r²SCAN gives NaBiO2 (C2/c) a compression modulus of 48 GPa.